Computed values

[HSE06 hybrid DFT] Cu4Mo5O17 (space group P-1, #2): theoretical bandgap energy = 1.67 eV
[DFT-LDA] CsGaC9Te2 (space group Fmmm, #69): enthalpy of formation = -0.18 eV/atom
[r2SCAN meta-GGA] LaY35UMo5O72 (space group P1): ρ = 5.46 g/cc, energy relative to the most stable decomposition products = 19 meV/atom, cohesive energy Ec = 6.97 eV/atom
[r2SCAN meta-GGA] K2Pb2O3 (space group I213, #199): enthalpy of formation = -1.42 eV/atom
[r2SCAN meta-GGA] MgAl2SnN4 (space group Pc, #7), H interstitial defect: H binding energy (one added atom) = -1.84 eV, ΔV on adding one H atom = 9.4 Å^3, change in total magnetization of the cell upon insertion of one H atom = 0.96 Bohr magnetons
[r2SCAN meta-GGA] LaAu7Zn5 (space group Imm2, #44): net spin moment = 0.00 Bohr magnetons per atom
[r2SCAN+rVV10] Rb2LaThO3N (space group Pbcm, #57): ρ = 6.36 g/cc, energy relative to the most stable decomposition products = 37 meV/atom, cohesive energy Ec = 5.68 eV/atom
[HSE06 hybrid DFT] K12Hg2BiTe5 (space group R-3m, #166): theoretical bandgap energy = 1.29 eV
[HSE06+D3] BaSrTeSe (space group R3m, #160): cell volume per atom = 34.9 Å³/atom
[r2SCAN meta-GGA] NbTcOsAl (space group F-43m, #216): enthalpy of formation = -0.50 eV/atom
[r2SCAN+U+rVV10] CuSeO4 (copper(II) selenate) (space group P-1, #2): compression modulus = 60 GPa
[r2SCAN meta-GGA] BeSiN2 (beryllium silicon nitride) (space group Pna21, #33): theoretical Eg (direct) = 6.13 eV
[a calculation of effective masses (r2SCAN on HSE06's structure, without spin-orbit coupling)] rhombohedral thulium carbodiimide: conduction-band density of states effective mass = 5.41 m₀, hole density-of-states effective mass = 10.14 m₀, ⟨mh*⟩ = 2.68 m₀, minimum energy separation to the next conduction band for states near the CBM = 0.00 eV, minimum directional electron effective mass = 1.16 m₀, largest principal value of the conduction-band effective mass tensor = 2.58 m₀
[r2SCAN meta-GGA] Fe3Co (space group P42/mmc): shear modulus = 103 GPa, Young's modulus of elasticity = 263 GPa
[HSE06 with spin-orbit coupling where it matters, at 300 K] MgSiAs2 (magnesium silicon arsenide) (space group Pna21, #33), carriers: holes: density of states effective mass of holes calculated with the HSE06 hybrid functional = 0.53 m₀
[HSE06 hybrid DFT] Pb15NiS32 (space group C2, #5): ρ = 6.10 g/cc